Calculated properties

initially bare amorphous HfO2, after adsorbing 15.1 HF per nm², 1.20 nm² cell by r²SCAN+rVV10 (remark: a rebuilt layer, which a real surface needn't reach; one patch of a glass that a learned potential made) -> initial mean Bader charge of surface O later bonded to 2 added H -1.31 e, mean Bader charge of surface O bonded to 2 added H, after modification -1.27 e, mean interatomic distance, prior to modification, along the O–Hf back bonds that stay intact, for surface O binding 2 added H 2.265 angstrom, mean interatomic distance along intact O–Hf back bonds in the modified surface, for surface O binding 2 added H 2.287 angstrom
low-cristobalite SiO2(101) (single-silanol coverage: 4.9 nm⁻²), band of the Si-O stretch of O bonded to Si and Y (the higher in wavenumber of 2 such; one mode per cell) at the reacting site before the step Y-O-H* + HfCl4 → Y-O-HfCl3* + HCl (earlier: YCp3 binds at O-H and loses Cp as CpH, then H2O replaces the grafted group's Cp with OH, releasing CpH (twice)), 1.6 nm² cell by rev-vdW-DF2 (remark: one OH had gained or lost an atom beforehand, which the equation doesn't show) -> average length of the stretching bonds 1.596 angstrom